DFT-PBEsol gives the RhSn4 (001) surface [I41/acd] (5.8-Å-thick slab) a work function φ of 4.21 eV.
SCAN+rVV10 predicts that a lead substitutional on copper in Cu2GaAlTe4 [I-42m] (site fraction 1/8) (remark: doubtful: it includes the strain energy of another functional's geometry) has a substitution energy of 1.49 eV.
DFT-HSE06 gives Rh6Al6SiGe2 [R-3] a ΔH_f of -0.91 eV per atom.
DFT-HSE06 gives La4N2O3 [C2/m] a mean nearest-neighbour (NN) distance of lanthanum for a coordination number of 3 of 2.390 Å.
PET-OMAD-S (machine-learned potential) gives the TiSiO4 (010) surface [Cmmm] (6.3-Å-thick slab) a surface energy σ of 0.83 J/m2.
DFT-r2SCAN predicts that a neutral N vacancy (next to 4 B) in AlBN2 [P-4m2] (32-atom cell) has an average nearest-neighbor outward relaxation at the defect site of 0.214 Å and a maximum host-atom displacement of 0.215 Å.
DFT-HSE06 gives a cadmium substitutional on gold in BaAgAuS2 [C2/m] (site fraction 1/6) a calculated widest band gap in the vicinity of the Fermi level of 1.659 eV and a calculated energy separation between the highest filled and lowest empty states of 0.000 eV.
r2SCAN+D3(BJ) gives a sheet of Mo3S2Se4 [Cm] (1 layer) a calculated minimum direct band gap of 1.645 eV.
PET-OMat-S (machine-learned potential) predicts that the (10-10) surface of HfZrSn [P-62m] (13.3 Å film) has a surface energy σ of 1.65 J/m2.
MVS gives MgAu2Sn [Fm-3m] a density of states within about 0.2 eV of the Fermi energy of 0.268 states/eV per atom and a mean magnitude of the group velocity on the Fermi surface of 11.16 10⁵ m/s.
DFT-HSE06 predicts that the K2HfH6 (10-10) surface [P-62m] (21.7-Å-thick slab) has a surface energy σ of 0.40 J/m2.
GLLB-SC gives a two-dimensional structure of Zr3S2Se4 [C2/m] (3 layers thick) a calculated minimum direct band gap of 1.488 eV.